1. BaSb3 [P21/c], -1.2% biaxial strain in the (001) plane: DFT (r2SCAN) energy relative to the unstrained structure 1.359 meV atom⁻¹, average in-plane stress (tensile positive) -0.476 GPa